Computed values

decomposition of surface-bound BH₂Cl to surface-bound BHCl and hydrogen adatom on Mo(321) by r2SCAN+rVV10//rev-vdW-DF2 (remark: the same calculation in rev-vdW-DF2 missed its lab check; further bonds break past the saddle) → activation energy from the adsorbed reactant 0.21 eV, energy of the activated complex relative to the reactant in the gas phase -2.76 eV
reaction Ru(Me-amd)2(CO)* → Ru(Me-amd)2* + CO* on Ru(0001), Me-amd: N,N'-dimethylacetamidinate by rev-vdW-DF2 (remark: this method missed its lab check; an earlier saddle may be higher) → activation energy from the adsorbed reactant 0.38 eV
ring-opening step cyclo[CCHCH(O)CHCHCH]* -> CHCHCHCCHCHO* on the Ir(111) surface by r2SCAN+rVV10//rev-vdW-DF2 (remark: the same calculation in rev-vdW-DF2 missed its lab check) → activation energy from the adsorbed reactant 1.11 eV
CCCCC* → CCC* + C2* on Rh(211) by rev-vdW-DF2 (remark: this method missed its lab check) → activation energy from the adsorbed reactant 0.93 eV
the reaction CH3CC* → CH2CC* + H* on Si-terminated NiSi2(111) by rev-vdW-DF2 (remark: this method missed its lab check) → activation energy from the adsorbed reactant 1.23 eV